Task: estimate the PET-OMAD-S (machine-learned potential) result for strontium magnesium selenide (SrMg₅Se₆) in C2/m, No. 12.
Answer: atomic volume 21.8 Å3/atom

Q: What does BEEF-vdW give for Nb substituting for Ta (site 3 of 3) in Ta5Mo3 in C2/m (1 in 15) (remark: doubtful: it includes the strain energy of another functional's geometry)?
A: The substitution energy E_sub is 0.06 eV.

Q: What does SevenNet-0+D3(BJ) (machine-learned potential) give for ordered Sr₂Si₀.₂₅Ge₀.₇₅O₄ in P1, No. 1?
A: The G_VRH is 40.80 GPa, the Hill-averaged Young's modulus is 105.2 GPa, the highest phonon frequency at q = 0 for the cell used in the calculation is 898.4 cm⁻¹, the mixing enthalpy with respect to P21/c Sr₂SiO₄ and P21/c Sr₂GeO₄ is 2.971 meV per atom, the Poisson's ratio (Voigt–Reuss–Hill average) is 0.289 and the polycrystalline longitudinal sound velocity is 5.347 km/s.

Task: estimate the HSEsol result for a (100)-oriented surface of NiCu intermetallic in Pnma, No. 62 (d_slab = 3.5 Å) (remark: doubtful: it includes the strain energy of another functional's geometry).
Answer: surface energy per unit area 1.69 J m-2

Task: estimate the r²SCAN result for the neutral palladium vacancy (V_{Pd}) in Mg₂PdBi intermetallic in P4/mmm, No. 123 (32 atoms/cell).
Answer: mean outward displacement of first-shell atoms from the defect site -0.011 angstrom and greatest distance moved by any host atom 0.233 angstrom

Q: What does mBEEF give for cesium rubidium chromium selenide (CsRb₂Cr₃Se₆) in Cm, No. 8?
A: The directionally averaged hole effective mass (harmonic mean) is 1.367 m0, the maximum spin magnetic moment on a single atom is 3.269 Bohr magnetons and the mixing enthalpy with respect to R3m RbCrSe₂ and R3m CsCrSe₂ is 3.773 meV per atom.

Q: What does r²SCAN give for Zn₁₁CdS₂Se₁₀ in R3, No. 146 (distant dopant pair) (remark: doubtful: the reference from which the result counts may be unsound)?
A: The pair interaction energy (negative = attractive) is 0.050 eV.

Task: estimate the DD-PBE0 result for strontium magnesium sulfide (Sr₂MgS₃) in P3̄m1, No. 164.
Answer: calculated largest gap near E_F 3.921 eV and calculated energy of the lowest unoccupied state relative to the highest occupied state 3.921 eV

Task: estimate the r²SCAN result for substitutional zinc on the magnesium site (Zn_{Mg}) in magnesium platinum oxide (MgPtO₃) in R3c, No. 161 (site fraction 1/8).
Answer: lattice constant a 5.161 angstrom, cell length c 13.72 angstrom, ⟨d_NN⟩ (dopant site, 6-fold coordination) 2.102 angstrom and volume change per atom 0.223 %

Q: What does r²SCAN give for substitutional titanium on the manganese site (Ti_{Mn}) (next to 8 Al and 4 Mn) in Mn₅Al₈ intermetallic in R3m, No. 160 (site fraction 1/10) (remark: doubtful)?
A: The substitution energy E_sub is -0.44 eV.

Q: What does TM give for the neutral strontium vacancy (V_{Sr}) in strontium magnesium indium germanide (SrMg₂InGe) in I4mm, No. 107 (25 atoms/cell)?
A: The electronic DOS in a window of about ±0.4 eV centered on the Fermi energy is 0.286 states/eV per atom.

Q: What does AM05 give for RuRh₇Pt₄ intermetallic in P3̄m1, No. 164?
A: The formation enthalpy is 0.00 eV per atom.

Task: estimate the r²SCAN+rVV10 result for neutral antisite tellurium on the lead sublattice (Te_{Pb}) (site 1 of 5) in Pb₅CdSe₃Te₃ in Pmm2, No. 25 (pure-element reservoirs, 24-atom supercell).
Answer: formation enthalpy 2.36 eV

Q: What does r²SCAN give for silver germanide (Ag₂₅Ge₂) in R3̄m, No. 166 (distant dopant pair)?
A: The closest separation of the Ge atom pair is 5.020 angstrom.

Task: estimate the r²SCAN result for RhAsS in Pca21.
Answer: lattice constant a 5.808 angstrom, length of lattice vector b 5.818 angstrom and cell length c 5.800 angstrom

Q: What does GGA-PBEsol give for the (10-11) surface of Ag3Al4 in R-3m (7.6 Å film)?
A: The workfunction is 4.31 eV.